{"formula": "La-Ni-Al compound LaNi2Al3", "sg": "Cmcm", "case": "(1 1 0) face, outermost layer Al, subsurface Al and, on the other side, outermost layer La, subsurface 2 Ni", "xc": "r2SCAN", "surface energy averaged over both terminations [J m⁻²]": 1.55, "azimuthally averaged mean surface stress (tensile > 0) [N/m]": 0.9}
{"formula": "ordered CuIn0.5Ga0.5Se2 (1 0 1) surface", "sg": "I-4", "case": "outermost layer Cu, subsurface Se and Cu and, on the other side, outermost layer Se, subsurface Ga", "xc": "r2SCAN", "surface energy averaged over both terminations [J m⁻²]": 0.43, "azimuthally averaged mean surface stress (tensile > 0) [N/m]": 0.1}
{"formula": "double perovskite CaSr2TeO6 (0 0 1) surface", "case": "outermost layer 2 O, subsurface CaTe and, on the other side, outermost layer O, subsurface 2 Sr", "xc": "r2SCAN", "surface energy averaged over both terminations [J m⁻²]": 1.23, "filled surface-state position with respect to the VB maximum [eV]": 0.76, "onset of empty surface states below the bulk CB edge [eV]": 1.50, "azimuthally averaged mean surface stress (tensile > 0) [N/m]": 0.9}
{"formula": "Fe5B2P (0 0 1) surface", "sg": "I4/mcm", "case": "outermost layer P, subsurface 2 Fe and, on the other side, outermost layer 2 Fe, subsurface FeB2", "xc": "r2SCAN", "surface energy averaged over both terminations [J m⁻²]": 1.93, "azimuthally averaged mean surface stress (tensile > 0) [N/m]": 1.3}